r2SCAN linear response predicts that L12 MnNi3 (Pm-3m, #221) (transition: Curie) has a mean-field Curie temperature by linear response of 1801 K, a Curie-Weiss temperature by linear response of 1801 K and a magnon bandwidth by linear response of 242 meV.